Calculated properties

crystal  system  functional  remark  log D (base 10, D in cm²/s) at 100 °C with E<sub>F</sub> pinned at the CBM and trapping in the -1 charge state
H_i in amorphous InGaZnO<sub>4</sub> with a low mass density of 4.75 g/cm³  realization no. 2 of the 168-atom cell  r2SCAN + transition-state theory  a learned potential made the glass; the activation energy is too high, to judge by measurements  -21.4